First-principles data

- α-cristobalite SiO2(101) with 4.9 single silanols per nm², reaction O-SiMe3* + HfCl4 → O-HfCl3* + SiMe3Cl (inhibitor's displacement; following O-H* + SiMe3(NMe2) → O-SiMe3* + HNMe2; the grafted Si is bonded to one O of the surface), 1.63 nm² cell: r2SCAN+rVV10 transition-state Bader charge of the reacting O atom -1.55 e, transition-state Bader charge of the reacting Si atom 2.81 e, transition-state Bader charge of the reacting Hf atom 2.56 e, transition-state Bader charge of the reacting Cl atom -0.65 e